Computed values

At the DFT-PBEsol level, Rb incorporated on the K sublattice (6-fold site) in H$_6$K$_3$Re [No. 225] (site fraction 1/12) shows a substitution energy E_sub of 0.2 eV.
At the DFT-HSE06 level, a Pb dopant on a Sb site (PbSb) (next to 1 Au, 2 Pd and 1 Sb) in rhombohedral Pd3AuSb8 [R-3, No. 148] (1 out of 16) shows a substitution energy E_sub of 0.4 eV.
According to r2SCAN+D3(BJ), a P dopant on a Se site (PSe) (site 5 of 5) in monoclinic Hf2TiSSe5 [Cm, No. 8] (1 out of 15) has a substitution energy E_sub of 1.9 eV.
According to DFT-PBEsol, a Fe dopant on a Bi site (FeBi) in cubic Ba2SnBiO6 [Fm-3m, No. 225] (1 out of 4) (remark: doubtful) has a substitution energy E_sub of 0.1 eV.
At the DFT-PBEsol level, a Zr dopant on a Nb site (Zr_Nb) (site 3 of 3) in monoclinic Nb3WV2C6 [Pm, No. 6] (1 out of 6) shows a substitution energy E_sub of -0.6 eV.
At the PET-MAD-S 1.6 (machine-learned potential) level, a vanadium dopant on a Ge site in hexagonal Ti5Ge3 [P6_3/mcm, No. 193] (1 out of 12) shows a substitution energy E_sub of 2.6 eV.
According to MACE-MPA-0 (machine-learned potential), a Ca dopant on a Mg site (CaMg) in rhombohedral MgCN2 [R-3m, No. 166] (1 out of 16) has a substitution energy E_sub of -1.0 eV.
At the r2SCAN+SOC level, Ta substituting for W in MgWRh2 [P4/mmm] (1 in 8) shows a substitution energy E_sub of -1.1 eV.
According to MACE-MPA-0 (machine-learned potential), a Sn dopant on a Ga site (SnGa) in cubic Rh7Ga [Fm-3m, No. 225] (1 out of 4) has a substitution energy E_sub of 0.2 eV.
According to DFT-PBEsol, a Bi dopant on a Pb site (BiPb) (site 4 of 7) in monoclinic Pb7S3SeTe3 [Cm, No. 8] (1 out of 21) has a substitution energy E_sub of 0.9 eV.
At the DFT-PBEsol level, a Hf dopant on a Nb site (HfNb) in cubic Sr3Nb4O12 [Im-3, No. 204] (1 out of 8) shows a substitution energy E_sub of -2.0 eV.
At the DFT-r2SCAN level, a Cd dopant on a Ga site (CdGa) in tetragonal Zn2Ga [I4/mmm, No. 139] (1 out of 9) shows a substitution energy E_sub of 0.2 eV.
According to vdW-DF3-opt2, a P dopant on a Se site (PSe) (next to 1 Ge, 3 Li and 2 Zr) in monoclinic Li2GeZrSe4 [P2/m, No. 10] (1 out of 16) (remark: doubtful: it includes the strain energy of another functional's geometry) has a substitution energy E_sub of 1.3 eV.
At the DFT-r2SCAN level, a Sc dopant on a Sr site (ScSr) in orthorhombic BaSr2S3 [Immm, No. 71] (1 out of 10) shows a substitution energy E_sub of 1.8 eV.
According to DFT-r2SCAN, Li substituting for Ge in α-quartz GeO2 [P3121] (1 in 9) has a substitution energy E_sub of 6.8 eV.
At the SevenNet-0 (machine-learned potential) level, a Ni dopant on a Co site (NiCo) in tetragonal TiCo2Al5 [I4/mmm, No. 139] (1 out of 8) shows a substitution energy E_sub of -0.2 eV.